Computed values

When the reaction Si3H8(g) → Si2H5* + SiH3* (dissociative adsorption) at two neighbouring top atoms (bare Si and bare Si) on otherwise hydrogen-terminated Si(111) surface (lateral cell area of 1.15 nm²) is calculated with r2SCAN+rVV10, the Si-Si distance at the transition state (a bond that the reaction forms, shorter of two) is 2.50 Å, the Si-Si distance at the transition state (a bond that the reaction forms, longer of two) is 3.08 Å, the transition-state interatomic distance of the Si–Si bond broken in the reaction is 2.48 Å and the lower-bound estimate of the transition structure's imaginary frequency is 344 1/cm.